First-principles data

## B4NP2As (space group P3m1, No. 156)
PET-MAD-S 1.6 (machine-learned potential) results
average volume per atom: 10.8 Å3/atom

## AlRe2V3 (space group P4/mmm, No. 123)
PET-OMat-S (machine-learned potential) results
enthalpy of formation: -0.28 eV per atom

## Hf5Al15La3O37 (space group Cc, No. 9)
DFT-r2SCAN results
remark: doubtful: the cell isn't fully relaxed
enthalpy of formation: -3.35 eV per atom

## CuCo9WTi (space group R3m, No. 160), +1.5% [1-100] uniaxial strain
DFT-PBEsol results
average volume per atom: 11.1 Å3/atom

## InPt3Mg4 (space group P4/mmm, No. 123)
DFT-PBEsol results
D(E) averaged from about 0.2 eV below to about 0.2 eV above EF: 0.296 states/eV per atom

## PdCaP (space group P6_3/mmc, No. 194), with the lattice vectors of SrPdP
DFT-PBEsol results
D(E) averaged from about 0.2 eV below to about 0.2 eV above EF: 0.528 states/eV per atom
shear modulus (VRH average): 28.15 GPa
E_VRH: 73.06 GPa
elastic stiffness c11: 141.9 GPa
elastic stiffness c12: 79.09 GPa
elastic stiffness c13: 18.60 GPa

## NbHfS3Te (space group P3m1, No. 156), -1.5% [1-100] uniaxial strain
DFT-HSE06 results
D(E) averaged from about 0.2 eV below to about 0.2 eV above EF: 0.360 states/eV per atom

## Zn2Au (space group Immm, No. 71)
MS-PBEl results
enthalpy of formation: -0.20 eV per atom